Computed values

When Sc6Fe2Co in Immm is calculated with DFT-r2SCAN, the theoretical energy gap is 0.00 eV.

When rhombohedral MnCrTi(PO₄)₃ in No. 161 is calculated with r2SCAN+U, the heat of formation is -2.63 eV per atom.